Computed values

Formula & Space group & Functional & Result \\
\hline
Fe-Pt-Pd-Ni compound FePtPdNi & I-4m2 & SOGGA & N(E) within ~0.2 eV of E$_{F}$ 0.977 states/eV per atom; average v$_{F}$ 2.809 10⁵ m/s; spin polarisation in the vicinity of the Fermi level -46.60 %; max. atomic spin moment m$_{s}$ 3.029 μB \\
Ni-Ag-Ir compound NiAgIr$_{3}$ & Cm & GGA-PBEsol & N(E) within ~0.2 eV of E$_{F}$ 1.254 states/eV per atom \\
PSe2 & R-3m & OFR2 & N(E) within ~0.2 eV of E$_{F}$ 0.458 states/eV per atom \\
Y-Zn-In compound YZn$_{2}$In & Cmcm & GGA-PBEsol & N(E) within ~0.2 eV of E$_{F}$ 0.335 states/eV per atom \\